Ni2SeS (P-6m2) by PET-OMat-S (machine-learned potential) (remark: without LO-TO splitting) -> highest-frequency Γ mode without LO–TO splitting 224 cm-1